Task: estimate the MGGAC result for tetragonal Au2 K1 P1 (I-42d, tetragonal) (+0.75% biaxial strain in the (001) plane).
Answer: directionally averaged hole effective mass (harmonic mean) 0.351 m_e

Task: estimate the rev-vdW-DF2 result for LiH3NCl (P21).
Answer: calculated minimum direct energy gap 4.912 eV

Q: What does rVV10 give for triclinic C12H10Cl2HgN2O4 (P-1, triclinic) (remark: doubtful)?
A: The directionally averaged hole effective mass (harmonic mean) is 2.325 m_e.

Q: What does DFT (r2SCAN) give for rhombohedral Li7 O6 Ta1 (R3, rhombohedral) (+3% shear strain between [11-20] and [1-100]) (remark: doubtful)?
A: The electron band mass is 2.84 m_e.

Q: What does rVV10 give for orthorhombic dimanganese boride (Fddd, orthorhombic) (+3.6% shear strain between [001] and [100])?
A: The average DOS within approximately ±0.4 eV of the Fermi level is 0.992 states/eV per atom.

Q: What does DFT (PBEsol) give for tetragonal As2 Ca1 Cu2 (P4/nmm, tetragonal)?
A: The volume per atom is 17.3 Å³/atom.

Q: What does DFT (r2SCAN) give for orthorhombic Bi1 O2 Se1 Y1 (Cmcm, orthorhombic) (+2.4% biaxial strain in the (100) plane, other dimensions held)?
A: The directionally averaged hole effective mass (harmonic mean) is 0.637 m_e, the E_strain is 11.96 meV atom⁻¹ and the average of the two in-plane principal stresses (tension taken as positive) is 4.201 GPa.

Task: estimate the DFT (LDA) result for monoclinic Al3 Ga1 Se6 (Cm, monoclinic) (+3% biaxial strain in the (001) plane, other dimensions held).
Answer: electron band mass 0.25 m_e

Task: estimate the MN15-L result for Ac2HfN2S2 (I4/mmm) (remark: doubtful).
Answer: directionally averaged hole effective mass (harmonic mean) 0.386 m_e

Task: estimate the DFT (PBEsol) result for rhombohedral Co1 Cu1 Sr1 Zn1 (R3m, rhombohedral) (on the lattice of SrPdCuZn).
Answer: average DOS within approximately ±0.2 eV of the Fermi level 0.868 states/eV per atom, average electron speed at the Fermi level 2.748 10⁵ m/s, spin polarisation near the Fermi level -36.02 %, Hill-averaged shear modulus GH 24.38 GPa, Hill Young's modulus EH 61.38 GPa and elastic constant C11 109.8 GPa

Q: What does DFT (r2SCAN) give for tetragonal ruthenium diselenide (P4_2/mnm, tetragonal) (remark: doubtful: the average over energy may be far from the value at the Fermi level itself, and can even change the other way)?
A: The average DOS within approximately ±0.2 eV of the Fermi level is 0.478 states/eV per atom.

Task: estimate the PBEsol+DMFT result for Fe5NiPt6 (Immm) (remark: not the ground state).
Answer: long-time d-shell moment in the paramagnet (maximum over sites) 2.661 μ_B and maximum instantaneous local moment of a d shell 2.867 μ_B